Simulation summary

rev-vdW-DF2 gives the dissociation of Al(N(CH3)2)2(Me-amd)* into Al(N(CH3)2)(Me-amd)* and N(CH3)2* on Al/Rh-terminated RhAl(110) (Me-amd: N,N'-dimethylacetamidinate) (remark: the barrier may be far too high, as the path may not begin at the reactant's lowest pose) an aluminum-nitrogen distance in the activated complex (bond being broken) of 2.62 angstrom, an imaginary frequency of the transition state (magnitude, rigid slab) of 165 cm⁻¹, a total net Bader charge of the adsorbed species in the TS geometry of -0.19 e and a zero-point energy contribution to the forward activation barrier of -0.06 eV. rev-vdW-DF2 predicts that loss of N(CH3)2 from surface-bound AlH2(N(CH3)2), giving AlH2* + N(CH3)2*, on Al/Co-terminated CoAl(110) has an aluminum-nitrogen distance in the activated complex (bond being broken) of 2.40 angstrom, an imaginary frequency of the transition state (magnitude, rigid slab) of 151 cm⁻¹, a total net Bader charge of the adsorbed species in the TS geometry of 0.03 e and a zero-point energy contribution to the forward activation barrier of -0.01 eV.